First-principles data

formula, space group, theory, remark, result
monoclinic FeCo₂, "C2/m, monoclinic", r2SCAN, -, number of electrons in occupied 3d states per Fe atom 6.7; mean energy of the filled iron 3d states measured from the Fermi level -3.17 eV; number of electrons in occupied 3d states per Co atom 7.7; mean energy of the filled cobalt 3d states measured from the Fermi level -3.13 eV
CaYPt2Ga4, Amm2, r2SCAN, "metallic, and in good metals electrons carry most of the heat", B/G 2.09; longitudinal sound velocity v_L 4.22 km s⁻¹; S-wave velocity V_S 2.28 km s⁻¹; mean acoustic wave velocity 2.54 km s⁻¹; Debye temp. 286 K; minimal lattice thermal conductivity (k_min) 0.70 W m⁻¹ K⁻¹
Ba8IrAg2Au, P2/m, r2SCAN, -, elastic modulus c11 20.0 GPa; elastic modulus c12 9.8 GPa; elastic modulus c13 14.0 GPa; elastic modulus c22 25.9 GPa; elastic modulus c23 14.6 GPa; elastic modulus c33 25.5 GPa
monoclinic Sc₇Ru₃, "C2/m, monoclinic", r2SCAN, -, average volume per atom 19.3 Å3/atom
YIrSi, Pnma, r2SCAN, -, elastic modulus c44 111 GPa; elastic modulus c55 89.0 GPa; elastic modulus c66 93.2 GPa
tetragonal Sr₂PdPt₄Ga₃, "P4̄m2, tetragonal", r2SCAN, -, number of electrons in occupied 4d states per Pd atom 9.4; mean energy of the filled palladium 4d states measured from the Fermi level -2.71 eV; number of electrons in occupied 5d states per Pt atom 9.1; mean energy of the filled platinum 5d states measured from the Fermi level -3.49 eV; number of electrons in occupied 4s states per Ga atom 1.4; mean energy of the filled gallium 4s states measured from the Fermi level -6.82 eV
La4SiSbSe2, P2/m, r2SCAN+rVV10, "metallic, and in good metals electrons carry most of the heat", B/G 1.74; longitudinal sound velocity v_L 4.41 km s⁻¹; S-wave velocity V_S 2.51 km s⁻¹; mean acoustic wave velocity 2.79 km s⁻¹; Debye temp. 266 K; minimal lattice thermal conductivity (k_min) 0.54 W m⁻¹ K⁻¹
tetragonal Mg₂Ir₄In₂B, "I4/mmm, tetragonal", r2SCAN, -, interband ε_2 at 3 eV 10; interband ε_2 at 5 eV 8.6
Dy2O3, Ia-3, r2SCAN, -, mean net atomic charge of Dy from Bader analysis 2.16 e; mean net atomic charge of O from Bader analysis -1.44 e
monoclinic Ni₃RhB₂, "C2/m, monoclinic", r2SCAN, -, "L* value 76; colour parameter a* 2; CIELAB b* (+ yellow, − blue) 2; chroma C* 3"
tetragonal Ca₂Ni₃RhSn₄, "P4̄m2, tetragonal", r2SCAN, -, elastic modulus c11 131 GPa; elastic modulus c12 51.3 GPa; elastic modulus c13 82.7 GPa; elastic modulus c33 130 GPa; elastic modulus c44 29.7 GPa; elastic modulus c66 32.4 GPa
monoclinic NaAc₂OsO₆, "P2₁/c, monoclinic", r2SCAN, -, largest magnetic moment from the spin density integrated over an atomic sphere 1.37 μ_B; energy of the lowest competing magnetic order relative to the lowest altermagnetic order -0.8 meV per magnetic atom
hexagonal LaYIn, "P6₃/mmc, hexagonal", r2SCAN, -, number of electrons in occupied 5d states per La atom 2.2; mean energy of the filled lanthanum 5d states measured from the Fermi level -1.25 eV; number of electrons in occupied 4f states per La atom 0.1; mean energy of the filled lanthanum 4f states measured from the Fermi level -0.64 eV; number of electrons in occupied 4d states per Y atom 1.9; mean energy of the filled yttrium 4d states measured from the Fermi level -1.20 eV
tetragonal Cs₂MgBr₄, "I4/mmm, tetragonal", r2SCAN+rVV10, -, CBM effective mass 0.38 m_e
CsCF5, Amm2, r2SCAN, -, average volume per atom 18.3 Å3/atom
monoclinic CuInTeS, "Cc, monoclinic", r2SCAN+rVV10, -, ΔE(VB1–VB2) 0.00 eV
monoclinic C₁₆H₁₉OP, "Pc, monoclinic", r2SCAN+rVV10, -, electron effective mass along an axis tilted 17 degrees from [101] 1.1 m_e; m_e* at 20° from a 3.5 m_e; electron effective mass along [010] 9.0 m_e
C8HF7N2, P32, r2SCAN+rVV10 shifted to the HSE06 gap, -, n(0) 1.69; high-frequency dielectric constant 2.84; n at 589 nm 1.73; long-wavelength refractive-index anisotropy 0.168; Δn at 589 nm 0.191; Abbe value 19
monoclinic C₈H₁₀N₆O₅, "P2₁, monoclinic", HSE06, -, calculated band-gap energy 3.43 eV
orthorhombic Cs₃Cu₂I₅, "Pnma, orthorhombic", r2SCAN+rVV10, -, electron effective mass along [010] 0.28 m_e; c-axis electron effective mass 0.37 m_e; a-axis electron effective mass 0.40 m_e
tetragonal MgCu₅Ge₂, "P4/mmm, tetragonal", r2SCAN, -, elastic modulus c11 180 GPa; elastic modulus c12 46.3 GPa; elastic modulus c13 108 GPa; elastic modulus c33 112 GPa; elastic modulus c44 56.8 GPa; elastic modulus c66 14.7 GPa
triclinic Y₂V₂O₇, "P1̄, triclinic", r2SCAN+U, -, magnetisation μ_0M 0.15 T
monoclinic Na₃CdSbSe₄, "P2₁/c, monoclinic", r2SCAN+rVV10, -, mean net atomic charge of Na from Bader analysis 0.86 e; mean net atomic charge of Cd from Bader analysis 0.73 e; mean net atomic charge of Sb from Bader analysis 0.92 e; mean net atomic charge of Se from Bader analysis -1.05 e
monoclinic Mg₂VO₃(PO₄), "Cm, monoclinic", r2SCAN, -, calculated band-gap energy 3.39 eV
orthorhombic BaLa₂Se₄, "Pnma, orthorhombic", r2SCAN+rVV10 shifted to the HSE06 gap, -, RI at 589 nm (along a) 2.72; refractive index along the b axis at 589 nm 2.71; refractive index along the c axis at 589 nm 2.71
monoclinic CaPtAl₁₁, "C2/m, monoclinic", r2SCAN, "metallic, and in good metals electrons carry most of the heat", B/G 2.42; longitudinal sound velocity v_L 5.91 km s⁻¹; S-wave velocity V_S 3.05 km s⁻¹; mean acoustic wave velocity 3.42 km s⁻¹; Debye temp. 395 K; minimal lattice thermal conductivity (k_min) 1.0 W m⁻¹ K⁻¹
half-Heusler HfNiSn, F-43m, r2SCAN, -, nearest-neighbour bond length d(Hf–Ni) 2.63 Å; nearest-neighbour bond length d(Ni–Sn) 2.63 Å
tetragonal Sc₄Mg₃Hf, "P4/mmm, tetragonal", r2SCAN, -, DOS at the Fermi level (SOC included) 0.82 per eV per atom; atomization energy per atom with SOC 3.42 eV/atom
monoclinic Cu₂Au₈Ga, "C2/m, monoclinic", r2SCAN, -, "mean ε2 over 800–2500 nm (interband only, no Drude term) 36"
orthorhombic Sr₈Pd₃Pt₂, "Cmmm, orthorhombic", r2SCAN, -, volume-normalised absorption cross-section of a small spherical particle in water over 400–700 nm 38 μm²/μm³; volume-normalised absorption cross-section of a small spherical particle in water over 700–1350 nm 6.0 μm²/μm³
Ti4NbIn5, P4/mmm, r2SCAN, -, In–In nearest-neighbor distance 2.98 Å; Nb–Nb nearest-neighbor distance 2.98 Å; Ti–Ti nearest-neighbor distance 2.98 Å
trigonal ZnHfN₂, "P3m1, trigonal", r2SCAN, -, calculated lowest direct bandgap including spin-orbit interaction 2.90 eV